Simulation summary

β-Ti3Au [Pm-3n], W substituting for Au, 12.5% W / HSE06 / density of states within about 0.4 eV of the Fermi energy: 0.748 states/eV per atom
Ga6AlAs4Sb3 [P1], P substituting for As (site 2 of 4), 1 in 8 / HSE06 / substitution energy: 0.03 eV
MgTa3B8 [P6/mmm], neutral vacant Ta site (site 2 of 2), 48-atom cell, from the pure elements / PET-OMat-S (machine-learned potential) / ΔEf: 2.54 eV
Ca3Zn5Ru2O12 [R32] / HSE06 / maximum local spin moment: 1.552 μB
ZrNb3CN3 (11-20) [P3m1], 7.6 Å film / r2SCAN+SOC (remark: doubtful: it includes the strain energy of another functional's geometry) / surface formation energy: 2.80 J m⁻²
Sc2ZrPd [P4/mmm] / PBEsol / E_f: -0.44 eV per atom
CsRbCaCl4 [I4mm] / r2SCAN / hole effective mass (harmonic mean over directions): 2.981 mₑ
Tl2PbHfS4 [C2/c], neutral Hf-on-Pb antisite, 32-atom cell / PBEsol (remark: doubtful: the moment doesn't fit the electron count, so bands are partly filled on this k-mesh) / total magnetization of the cell: 0.549 μB / maximum local spin moment: 0.135 μB